Calculated properties

At the r²SCAN+rVV10 level, Mn substituting for Ru (Mn_{Ru}) in RuRhAl₂ (space group P4/mmm, no. 123) (12.5% Mn substitution) shows a N(E) within ~0.4 eV of EF of 0.277 states/eV per atom, a degree of spin polarisation around EF of -2.35 %, a total magnetization of the cell of 3.602 Bohr magnetons and a highest spin moment of any atom of 3.325 Bohr magnetons.

According to PBE0@PBE, an isolated sheet of GeSn₂S₃Se₃ (space group Cm, no. 8) (1 layer thick) (remark: doubtful) has an ionization potential (IP) of 6.74 eV.

At the vdW-DF level, the (010) surface of GaAlSe3 (space group Cm) (7.6 Å film) shows an electron affinity (EA) of 4.16 eV.

According to r²SCAN, a (110) thin film of BP (boron monophosphide) (ca. 10 Å thick) has an electron affinity (EA) of 5.03 eV.